Mg2SSe (I-4m2), neutral Mg interstitial, 32-atom cell / DFT (r2SCAN) (remark: doubtful) / total spin moment m_s of the cell: 0.418 μB / max. atomic spin moment m_s: 0.005 μB
ZnPTe3 (C2/m) / PBE+D3(BJ) / formation energy: 0.0 eV per atom